formula  symmetry  case  functional  remark  result
Hf1 O4 Zr1  Pc, #7  lanthanum–hydrogen complex (La_Hf–Hᵢ), polar orthorhombic phase, Hf and Zr in alternate (001) planes, charge -2, atom: O with 2 Zr at 2.07 to 2.29 Å, 1 Hf at 2.14 Å, 1 La at 2.31 Å and 2 O at 2.38 to 2.39 Å, 2.2 Å from the defect  PBEsol ΔSCF on r²SCAN geometries  such values missed their lab check  ΔE_B(O 1s) relative to the same site in the perfect lattice -0.31 eV; O 1s core-level shift with respect to the site-averaged pristine bulk value -0.54 eV
aqueous Mo–N bond cleavage by HF and H₃O⁺ in the MoO₂(OH)-NHMoO₂OH cluster model of an oxidized molybdenum nitride surface  -  microsolvated by 3 additional H2O, c(preassociated etchant) = 1 mol/L, entering ligand first adds to the metal center  ωB97M-V/SMD//B3LYP-D4  this method missed its lab check; includes the metal's uptake of water; the metal may hold too few waters; forms with a further bridge, which can be much lower, were left out  electronic energy change on forming the reactant complex from the isolated reactants -102.1 kJ mol⁻¹; electronic energy of TS1 (Mo–F bond formation and H transfer) relative to the separated reactants -68.3 kJ mol⁻¹; E_el(intermediate) − E_el(separated reactants) with the bond intact and a new non-H2O ligand on the metal -144.2 kJ mol⁻¹; electronic energy ΔE of the second TS (rupture of the Mo–N bond) measured from the separated reactants -104.6 kJ mol⁻¹; product complex (PC) electronic energy relative to infinitely separated reactants -199.3 kJ mol⁻¹
Ru(acac)3 adsorbed on Al/Ru-terminated RuAl(110)  -  acac: acetylacetonate  optB88-vdW//rev-vdW-DF2  the same calculation in rev-vdW-DF2 missed its lab check  adsorption energy, with more negative values meaning stronger binding -4.01 eV; formation energy (reference phases: Ru(s), CH₄(g), H₂O(g), H₂(g)) 12.40 eV
GeSe₂ glass  -  one CH4 molecule  r²SCAN+rVV10  not checked against measurements; a learned potential made the glass; in some cells counted from a lower form of the glass  incorporation energy at the lowest-energy site (relative to the isolated gas species, negative if bound, median of 5 supercells) -0.24 eV; E_sol + ΔZPE (lowest-energy site, free-gas reference, negative if bound, median of 5 cells) -0.20 eV
BPSG dielectric containing three boron and two phosphorus atoms per 14 silicon atoms (represented by Si₂₈B₆P₄O₇₅)  -  reaction Si-O + HBr → Si-Br + H-O of one molecule with one Si-O bond, breaking one 1.6 Å bond picked to give a low-energy product, where the target Si has 4 bonds to O and the outgoing O has 1 to B and 1 to Si, meeting at 140°  PBE0-D3(BJ) on r²SCAN+rVV10 geometries  the glass is a bond-switching model  computed Γ-point band gap of the cell before the molecule is introduced 7.63 eV; computed band gap E_g of the simulation cell (Γ point, pre-reactive complex) 7.37 eV; computed HOMO–LUMO gap of the transition-state cell at Γ 6.40 eV; computed E_g(Γ) of the product cell 7.66 eV
oxygen vacancy (V_O) in the vicinity of the β-Ga₂O₃(2̄01)/amorphous Al₂O₃ interface  -  3.7 Å into the amorphous Al2O3 from interface 1, at a site bonded to 3 Al, Fermi level at the VBM of β-Ga2O3, against O2 molecules  r²SCAN  one site in one model; not checked against measurements  formation energy, charge state +1 3.74 eV; formation energy, charge state 0 7.02 eV
LiF (100)  -  ligand transfer F* + Si(CH3)4 → CH3* + SiF(CH3)3, which hands CH3 to a top Li atom (originally bonded to 5 F), 1.18 nm² slab cell  r²SCAN+rVV10  this method missed its lab check on barriers; a lower path may exist; includes a rearrangement after desorption  effective barrier including desorption, defined as the largest rise from any state to a later state 2.96 eV
wurtzite BeO  P63mc  S migration by the interstitial mechanism, path: the lowest for long-range travel along one line, charge +2  GGA-PBEsol  a rival form or path lies close; not checked against measurements  pressure derivative of the migration barrier, dE_m/dP 1.8 Å^3; biaxial strain sensitivity of the activation energy for migration, (001) plane, tension positive -94 meV/%; smallest signed change in migration barrier per unit tensile strain over all orientations, uniaxial stress along [100] -49 meV/%; max. dE_m/dε over orientations (uniaxial stress ∥ [100], tensile ε > 0) -10 meV/%
cubic diamond (C)  -  boron–tin complex (B_C–Sn_C), energetically preferred configuration in each charge state  DD-r²SCAN  -  trace of the relaxation volume tensor for q = +1, E_F at the VBM 16.7 Å^3; relaxation volume for q = +1, E_F at the CBM 17.5 Å^3; strain derivative of the defect formation energy, dE_f/dε, for biaxial tension in the (001) plane, q = +1, E_F at the VBM -871 meV/%; minimum ∂E_form/∂ε over orientations, uniaxial tension along [110] with lateral relaxation, charge state +1, Fermi level at E_v -503 meV/%; max. dE_f/dε over orientations (uniaxial stress ∥ [110], tensile ε > 0, q = +1, E_F = E_VBM) -360 meV/%
wurtzite AlN  P6₃mc, #186  sulfur–titanium complex (S_N–Ti_Al), charge +1, spin 1/2, about Cs symmetry, nucleus: Al with 4 N at 1.86 to 1.94 Å, 2.76 Å from the atom with the most spin, mean of 2 alike  DD-PBE0 on HSE06 geometries  the sign means little, as η is near 1  ²⁷Al C_Q -4.71 MHz
aqueous acid attack by H₃O⁺ on cluster-modeled SiO₂ (Si(OH)₂F-OSi(OH)₃) with hydrolytic Si-O bond rupture  -  extra explicit waters: 2, etchant: 1 M, mechanism: associative  ωB97M-V/SMD//B3LYP-D4  this method missed its lab check; probably too high, as the hydronium must stay beside the bond  electronic part (gas phase) of the Gibbs activation barrier at 25 °C -27.7 kJ mol⁻¹; solvation part of ΔG_act (continuum model, T = 25 °C) 43.4 kJ mol⁻¹; zero-point vibrational energy (ZPVE) contribution to the Gibbs energy of activation at 25 °C 8.1 kJ mol⁻¹; thermal contribution to the activation enthalpy (excluding zero-point energy) at 25 °C -6.0 kJ mol⁻¹; entropy term (-TΔS) of the free energy barrier at 25 °C 65.2 kJ mol⁻¹
vapor-phase oxidative addition (OA) step Rh(CH₂CHCH₂)(CO)₂ + SiHCl₃ → RhH(CH₂CHCH₂)(SiCl₃)(CO)₂  -  -  ωB97X-D3(BJ)  -  net charge on the Rh atom in reactant 1 by Hirshfeld partitioning 0.16 e; length of the reacting Si–H bond in the second reactant 1.47 Å; Mayer bond order of the second reactant's reacting silicon–hydrogen bond 0.94; Hirshfeld charge at the Si center of the second reactant 0.35 e